DFT results

formula & symmetry & system & functional & result & experimental value \\
\hline
Ti$_{4}$ZnRh & P4/nmm, tetragonal & uniaxially strained by +0.75% along [110] & DFT (r2SCAN) & lattice parameter along the a axis 3.057 Å; length of lattice vector c 20.18 Å; theoretical density 6.335 g/cc; mean NN distance 2.705 Å; d$_{min}$(Ti–first shell) 2.673 Å; d$_{max}$ from Ti to its first coordination shell 3.496 Å & - \\
C$_{18}$H$_{14}$O$_{2}$Se$_{2}$ & P$\bar{1}$, triclinic & - & HSE06+D3 & lattice parameter along the a axis 3.948 Å; b 10.08 Å; length of lattice vector c 10.89 Å; theoretical density 1.765 g/cc; mean NN distance 1.172 Å; d$_{min}$(C–first shell) 1.083 Å & - \\
TaSe$_{2}$ & R3m, rhombohedral & at p = 6 GPa & r2SCAN+D3(BJ) & lattice parameter along the a axis 3.382 Å; length of lattice vector c 18.15 Å; theoretical density 9.394 g/cc; mean NN distance 2.563 Å & TaSe2 (3R, R3m) at ambient pressure: a = 3.437 Å, density = 8.6 g/cm³ \\
Cs$_{3}$MoO$_{3}$F$_{3}$ & R3, rhombohedral & - & hybrid DFT (HSE06) & lattice parameter along the a axis 6.780 Å; length of lattice vector c 16.56 Å; theoretical density 4.532 g/cc; mean NN distance 2.233 Å & - \\
BaAs$_{2}$F$_{8}$ & C2/m, monoclinic & - & r2SCAN+D3(BJ) & lattice parameter along the a axis 9.376 Å; b 5.048 Å; length of lattice vector c 6.860 Å; theoretical density 4.527 g/cc; mean NN distance 1.935 Å; β (conventional cell) 97.17 ° & - \\
Hf$_{2}$Ti$_{2}$In & Pmmm, orthorhombic & biaxial ε$_{∥}$ = -1%, (001) plane & DFT (r2SCAN) & lattice parameter along the a axis 3.175 Å; b 4.017 Å; length of lattice vector c 15.62 Å; theoretical density 9.460 g/cc; mean NN distance 2.966 Å; d$_{min}$(Hf–first shell) 2.914 Å & - \\
Sn$_{2}$GeSe$_{6}$ & P$\bar{3}$m1, trigonal & - & r2SCAN+rVV10 & lattice parameter along the a axis 3.756 Å; length of lattice vector c 18.58 Å; theoretical density 5.732 g/cc; mean NN distance 2.667 Å & - \\
MnFe$_{2}$Si & P4/mmm, tetragonal & FM configuration & DFT-PBEsol & lattice parameter along the a axis 3.863 Å; length of lattice vector c 2.826 Å; theoretical density 7.668 g/cc; mean NN distance 2.393 Å & - \\